Calculated properties

amorphous multicomponent oxide with In, Ga and Zn cations in a mole ratio of 1:1:2, O atom (bonded to 1 Ga and 3 Zn; 2.56 Å from the defect) at an O vacancy holding two H (charge 0; as two H on metals; the missing O was bonded to 2 In and 2 Zn; nearest metals Zn at 1.8 Å, In at 2.2 Å, In at 2.4 Å, Zn at 2.6 Å and Ga at 3.3 Å) by r2SCAN meta-GGA (remark: not checked against measurements; a learned potential made the glass; with the core hole its sign may differ) → initial-state O 1s binding-energy shift (relative to its element's mean in the defect-free film) 0.80 eV, initial-state O 1s binding-energy shift (relative to the same atom without the defect) 0.35 eV
Ni(111) with a single adatom, reaction Ni* + 2 Htfac(g) → Ni(tfac)2(g) + H2(g) (tfac = trifluoroacetylacetonate) at the added Ni atom (originally bonded to 3 Ni), 1.30 nm² cell by RPBE//r²SCAN+rVV10 (remark: not checked against measurements; another spin state is close in energy) → overall reaction energy per atom removed -0.41 eV